{"formula": "Sb2Se2Te", "sg": "R3m", "case": "As at the Te position, 1 in 7", "xc": "r2SCAN+D3(BJ)", "substitution energy [eV]": 0.70}
{"formula": "Ge2InSbTe5", "sg": "P3m1", "case": "neutral interstitial O, 36-atom cell", "xc": "PBE", "density of states within about 0.4 eV of the Fermi level [states/eV per atom]": 0.339}